Crystal  Symmetry  Case  Method  Energy of substitution [eV]
Mg₂CdZn₃O₆  Cm  Y_Mg (site 2 of 2), 1/6 substitution  DFT (PBEsol)  -1.16
HfTiCO  R3m  Sn_Ti, 1/7 substitution  DFT (PBEsol)  4.56
ordered PtAl₀.₂₅Ga₁.₇₅  P4̄3m  Si_Ga (site 2 of 3), 1/28 substitution  PET-MAD-S 1.6 (machine-learned potential)  0.16
ordered Si₀.₅Ge₀.₅  P2₁/m  S_Ge (next to 3 Ge and 1 Si), -1.2% equibiaxial strain in (001) ∥ cubic {110}, replacing 1 in every 16  DFT (PBE)  1.09